Q: What does r2SCAN+rVV10 with HSE06 band edges give for the ZnSnP₂(110) [I-42d]/CuBr(110) [F-43m] interface (remark: not checked against measurements)?
A: The valence offset (film less substrate) is 0.22 eV and the conduction offset (film less substrate) is -0.25 eV.

Task: estimate the r2SCAN+rVV10 with HSE06 band edges result for the MgO(100) [Fm-3m]/BaO₂(001) [I4/mmm] interface.
Answer: valence offset (film less substrate) -0.60 eV and conduction offset (film less substrate) 2.24 eV

Task: estimate the r²SCAN result for Pd(001) contact on GaN(0001) with N replaced by C at the interface (0.71×10¹⁴ per cm²) (remark: the reference site may not be converged; an idealized interface; this method failed its lab check on Si and Ge).
Answer: segregation energy (from the interior of GaN) -0.88 eV

Task: estimate the r²SCAN result for tungsten substitution for titanium at the TiN(001)/Si(001) interface (0.67×10¹⁴ per cm²) (remark: the contact is strongly strained; an idealized interface; this method failed its lab check).
Answer: segregation energy (from the interior of TiN) -0.94 eV

Q: What does r²SCAN give for the Nb–c-BN(110) interface?
A: The interface energy is 2.80 J/m².

Task: estimate the r²SCAN result for crystalline Zr3AlC4 on amorphous ZrO2 with 2 O/nm² between them (remark: a learned potential made the glass).
Answer: work function of the parted electrode 4.482 eV and unrelaxed work of separation 4.159 J/m²

Task: estimate the HSE06+SOC result for Ge0.9375Sn0.0625/GaAs on GaAs(110).
Answer: hole barrier from the first layer into the second 0.726 eV, theoretical first layer's gap 0.483 eV and theoretical second layer's gap 1.304 eV

Q: What does r²SCAN give for the VNi₂–GaN(000-1) interface?
A: The interface energy is 1.92 J/m².

Task: estimate the r2SCAN+rVV10 result for Pt(001) in contact with IrO₂(100).
Answer: work of separation 2.63 J/m², work of adhesion (at most twice the metal's surface energy) 2.63 J/m², contact angle 87 degrees and spacing 1.38 Å

Q: What does HSE06+SOC give for AlP0.75Sb0.25/In0.125Al0.5625Ga0.3125As0.625P0.375 on GaAs(001)?
A: The electron barrier from the first layer into the second is 0.366 eV, the hole barrier from the first layer into the second is 0.092 eV, the theoretical first layer's gap is 1.504 eV and the theoretical second layer's gap is 1.962 eV.

Q: What does r2SCAN+rVV10 give for the HfN(100) [Fm-3m]/BaSe₃(001) [P-42₁m] interface?
A: The shortest distance across is 2.54 Å and the interface dipole is -3.07 eV.

Q: What does r²SCAN give for Pt/β-Ga₂O₃ junction, Pt(110) on β-Ga₂O₃(100), with F_O at the interface (0.94×10¹⁴ per cm²) (remark: the reference site may not be converged; an idealized interface; this method failed its lab check on Si and Ge)?
A: The segregation energy (from the interior of β-Ga2O3) is -1.07 eV.